Calculated properties

formula  case  functional  remark  result
the gas-phase dissociative ionization e⁻ + As(OEt) → As⁺ + OEt + 2 e⁻  -  ωB97M-V//ωB97X-D3(BJ)  not checked against measurements; an atom's spin-orbit lowering may be too small; a structure keeps a stray imaginary mode  reaction threshold energy from thermochemistry at 0 K 12.29 eV
isolated neutral P–Cr atom pair  energetically most favorable electronic state identified  scalar-relativistic r²SCAN  -  highest occupied orbital eigenvalue ε$_{H}$ at 1.8 Å -5.12 eV; highest occupied orbital eigenvalue ε$_{H}$ at 2 Å -5.26 eV
(Mg, Hf)-codoped w-GaN with Mg on 25% and Hf on 25% of cation sites  zero stress, single Ga$_{24}$Mg$_{12}$Hf$_{12}$N$_{48}$ SQS, monodomain state  r²SCAN+rVV10  -  electronic (clamped-ion) part of the piezoelectric coefficient e33 -0.69 C/m²; internal-strain part of the piezoelectric stress constant e33 3.21 C/m²; clamped-ion C33 359 GPa
w-GaN:La with La at 8.33% of cation sites  stress-free, Ga$_{44}$La$_{4}$N$_{48}$ SQS supercell, one configuration  r²SCAN+rVV10  -  V per cation 23.98 Å3; c/a axial ratio 1.616; mean u parameter 0.3787